Simulation summary

β-Si3N4(0001) with 6.0 F and 6.0 NH per nm², ligand transfer F* + SiCl4 → Cl* + SiFCl3, which hands Cl to a top Si atom (originally bonded to 3 N and 1 F), 1.50 nm² cell by transition-state theory on HSE06-D3(BJ)//r²SCAN+rVV10 (remark: r2SCAN+rVV10 missed its lab check on barriers) → log10 of the rate per vacant site in s⁻¹ for barrier crossing from the gas phase, 1 Torr and 150 °C -22.8, log10 of the rate per vacant site in s⁻¹ for barrier crossing from the gas phase, 1 Torr and 250 °C -18.2, log10 of the rate per vacant site in s⁻¹ for barrier crossing from the gas phase, 1 Torr and 350 °C -15.1, log10(k/s⁻¹) from the adsorbed state at 150 °C -16.7, log10(k/s⁻¹) from the adsorbed state at 250 °C -11.3, log10(k/s⁻¹) from the adsorbed state at 350 °C -7.6
quartz-type germania, Ru_i by r²SCAN with HSE06 band edges (remark: a lower state may be missing; less sure for a partly filled d or f shell; an unsure finite-size correction; the carriers may be the host's own; a charge may not be stable; the host's gap may be too narrow) → (4+/3+) defect level above the top of the valence band 0.31 eV, (4+/3+) defect level below the bottom of the conduction band 5.17 eV
3R-molybdenum disulphide, As_i by r²SCAN+rVV10 with HSE06 band edges (remark: a lower state may be missing) → (+/−) defect level above the top of the valence band 0.65 eV, (+/−) defect level below the bottom of the conduction band 0.78 eV
α-cristobalite SiO2(101) with 2.4 OSiMe3 and 2.4 OH per nm², etch step (*O)Si(CH3)3 + FNO(g) → (*O)SiF(CH3)2 + CH3(NO)(g) (FNO replacing CH3), 1.63 nm² cell by HSE06-D3(BJ)//r²SCAN+rVV10 (remark: not checked against measurements; a structure isn't fully relaxed) → final-state energy before desorption, relative to the separated reactants -2.37 eV
Zr3O (space group P6322), r2SCAN structure by r²SCAN + SOC → ρ₀λ product along a (constant mean free path approximation) 37.4 ×10⁻¹⁶ Ω m², ρ₀λ product along c (constant mean free path approximation) 11.3 ×10⁻¹⁶ Ω m², ρ_0λ from the directionally averaged conductivity in the constant-mean-free-path approximation 21.2 ×10⁻¹⁶ Ω m²
H/Si(001)-(2×1), H-covered everywhere but the reaction site, reaction AsH3(g) → AsH2* + H* (dissociative adsorption; AsH2 goes to the Si atom and H to the Ge atom) at the two atoms of one dimer (bare Si and bare Ge), 2.36 nm² surface cell by transition-state theory on ωB97M-V//r²SCAN+rVV10 with a CCSD(T) cluster correction (remark: r2SCAN+rVV10 missed its lab check on barriers) → log10(k/s⁻¹) from the adsorbed state at 800 °C 9.5, log10(k/s⁻¹) from the adsorbed state at 1000 °C 10.0
diamond cubic silicon, Nb_i, charge +2, spin 3/2, about Td symmetry, nucleus: Si with 4 Si at 2.35 to 2.36 Å, 4.54 Å from the atom with the most spin, mean of 12 alike by r²SCAN on HSE06 geometries (remark: sensitive to the k-mesh; the isotropic part lacks core polarization) → isotropic hyperfine interaction with the ²⁹Si nucleus -1.58 MHz, anisotropic HF interaction constant b for ²⁹Si (defined by A∥ = a + 2b) 0.18 MHz
TiO2 anatase, (100) film at +0.5% biaxial strain, space group Imma, the ideal anatase cell's axes by DFT-PBEsol (remark: the same calculation in PBEsol on the r2SCAN+rVV10 structure missed its lab check) → optical relative permittivity parallel to a 6.92, optical dielectric constant along the b axis 6.80, clamped-ion dielectric constant in the c direction 6.28
indium gallium zinc oxide (ZnInGaO4) (space group R3m), Co_Ga by r²SCAN with HSE06 band edges (remark: this method missed its lab check on levels) → ZPL (e⁻ capture at q = +1) 1.85 eV, E_rel (e⁻ capture at q = +1) 1.07 eV, average vibrational quantum for electron capture by a centre of charge +1 50 meV, lower bound on the HR factor for electron capture at charge +1 21.6, classical electron capture barrier for charge state +1 0.14 eV, emission FWHM at 300 K for electron capture in charge state +1 0.63 eV
hydroxylated wurtzite ZnO(0001), with 5.6 bridging OH per nm², reaction O-H* + Ga(NMe2)3 → O-Ga(NMe2)2* + HNMe2 (first ligand exchange), 1.08 nm² cell by RPBE//r²SCAN+rVV10 (remark: not checked against measurements; the polar slab has an unscreened field) → energy of adsorption before reaction, with negative values for bound states -0.41 eV, E_rxn (separated products vs. separated reactants) -1.15 eV, E(separated products, best site found) − E(separated reactants) -1.26 eV, product-complex energy relative to the separated reactants (products adsorbed, not yet desorbed) -1.26 eV, desorption energy of the gaseous product 0.11 eV
hydroxylated monoclinic HfO2(-111) slab carrying 2.3 bridging and 2.3 terminal OH groups per square nanometer, band of the bend of OH bonded to Hf (one mode per cell) at the reacting site before the step O-H* + Hf(OMe)4 → O-Hf(OMe)3* + MeOH, cell area 1.3 nm² by r²SCAN+rVV10 (remark: such values missed their lab check in r2SCAN+rVV10) → harm. freq. 693 1/cm
B-tantala (space group C2/c), H_O, 8f Wyckoff site, 2 Ta neighbours, mean distance 1.92 Å by DD-RSH-CAM (remark: this method missed its lab check) → (+/0) defect level above the top of the valence band 5.00 eV, (+/0) defect level below the bottom of the conduction band 0.65 eV
a-In-Ga-O (cation ratio In:Ga = 1:1), O atom (neighbours In at 2.09 Å (which has 6 O), In at 2.11 Å (6 O), In at 2.24 Å (5 O), In at 2.26 Å (6 O); 3.19 Å from the defect) at an O vacancy (charge +2; the missing O was bonded to 1 In and 2 Ga; nearest metals Ga at 1.9 Å, In at 2.5 Å, Ga at 2.7 Å, In at 3.4 Å and Ga at 3.5 Å) by DFT-r2SCAN (remark: not checked against measurements; a learned potential made the glass; includes a lasting rearrangement of the glass; without the cell's charged background, about 0.2 eV higher per unit of positive charge; with the core hole its sign may differ) → initial-state O 1s core-level binding energy shift relative to the O average in the defect-free film 0.25 eV, initial-state O 1s core-level binding energy shift relative to the same atom in the defect-free structure 0.62 eV
wz-ZnO with a cation-site Cd concentration of 16.7%, fully relaxed, one Zn40Cd8O48 SQS, uniform switching through the layered hexagonal (P6_3/mmc) structure by r²SCAN+rVV10 → mean anion displacement between the two polarization states, relative to the cations 1.251 Å, average dynamical charge per anion along the switching path -2.00 e
hafnium orthosilicate (HfSiO4) (space group I41/amd), Vac_Hf, charge +2, spin 1, about C2 symmetry, nucleus: O with 1 Si at 1.70 Å and 1 Hf at 2.34 Å, with the most spin, mean of 2 alike by r²SCAN on HSE06 geometries (remark: the state is in doubt; in a test radical the isotropic part was over 25% off the all-electron value) → ¹⁷O isotropic hyperfine coupling constant -45.9 MHz, ¹⁷O anisotropic hfi parameter (A∥ − a)/2 -60.7 MHz
GeSi3 (space group P-4m2), Ca on Si's site, an ordered alloy, on the 2g site with 2 Si + 2 Ge neighbours at a mean 2.38 Å by DD-RSH-CAM (remark: may be too deep; unreliable, as a larger cell changes the relaxation energy greatly; this method missed its lab check on levels) → E_rel (e⁻ capture at q = 0) 0.11 eV, average vibrational quantum for electron capture by a centre of charge 0 27 meV